Simulation summary

PET-OMat-S (machine-learned potential) run on BaCaMnCoO5 in I4/mmm finished: Hill-averaged shear modulus GH = 29.83 GPa, VRH-averaged elastic modulus E = 82.05 GPa, highest Γ-point phonon frequency of the simulation cell = 490.8 1/cm, enthalpy of mixing ΔH_mix from the P4/mmm end members BaCaMn2O5 and BaCaCo2O5 = -7.233 meV per atom, ν (Hill average) = 0.375, longitudinal sound speed in the polycrystalline material = 5.327 km s⁻¹
SevenNet-l3i5 (machine-learned potential) run on Zn2Al3GaSe4S4 in P222 finished: Hill-averaged shear modulus GH = 25.63 GPa, VRH-averaged elastic modulus E = 65.09 GPa, highest Γ-point phonon frequency of the simulation cell = 437.7 1/cm, enthalpy of mixing ΔH_mix from the P-42m end members ZnGa2Se2S2 and ZnAl2Se2S2 = -9.840 meV per atom, ν (Hill average) = 0.270, longitudinal sound speed in the polycrystalline material = 4.651 km s⁻¹
MACE-MPA-0 (machine-learned potential) run on Co5RhNi5 in P1 finished: Hill-averaged shear modulus GH = 108.7 GPa, VRH-averaged elastic modulus E = 279.1 GPa, highest Γ-point phonon frequency of the simulation cell = 246.3 1/cm, enthalpy of mixing ΔH_mix from the P-1 end members Rh6Ni5 and Co6Ni5 = 7.988 meV per atom, ν (Hill average) = 0.283, longitudinal sound speed in the polycrystalline material = 6.256 km s⁻¹
PET-OMAD-S (machine-learned potential) run on TiNbMoAl2 in P-1 finished: Hill-averaged shear modulus GH = 64.42 GPa, VRH-averaged elastic modulus E = 167.8 GPa, highest Γ-point phonon frequency of the simulation cell = 364.8 1/cm, enthalpy of mixing ΔH_mix from the C2/m end members Ti2MoAl2 and Nb2MoAl2 = -5.426 meV per atom, ν (Hill average) = 0.302, longitudinal sound speed in the polycrystalline material = 6.109 km s⁻¹
MACE-MPA-0 (machine-learned potential) run on SrPtAl2 in R-3m finished: Hill-averaged shear modulus GH = 35.02 GPa, VRH-averaged elastic modulus E = 90.29 GPa, C11 = 174.6 GPa, C12 = 64.77 GPa, C13 = 24.97 GPa, C33 = 101.3 GPa
DFT (PBEsol) run on Hg2Zn3Te5 in I-4m2 finished: Hill-averaged shear modulus GH = 19.02 GPa, VRH-averaged elastic modulus E = 50.23 GPa, C11 = 76.37 GPa, C12 = 24.25 GPa, C13 = 38.87 GPa
PET-OMat-S (machine-learned potential) run on LaPd2SbP in P4/nmm finished: Hill-averaged shear modulus GH = 32.94 GPa, VRH-averaged elastic modulus E = 89.32 GPa, C11 = 146.9 GPa, C12 = 82.53 GPa, C13 = 78.62 GPa, C33 = 157.3 GPa
PET-MAD-S 1.6 (machine-learned potential) run on MgSc2Au in P4/mmm finished: Hill-averaged shear modulus GH = 38.73 GPa, VRH-averaged elastic modulus E = 99.23 GPa, C11 = 131.4 GPa, C12 = 25.16 GPa, C13 = 65.60 GPa, C33 = 106.8 GPa